DFT results

formula & symmetry & case & functional & avg. NN distance r$_{NN}$ [Å] & mean Cd-site bond distance (CN = 4) [Å] \\
\hline
tetragonal ZnCdO$_{2}$ & P$\bar{4}$m2, No. 115 & with the lattice vectors of MgZnO$_{2}$ & PBEsol & 1.929 & 2.078 \\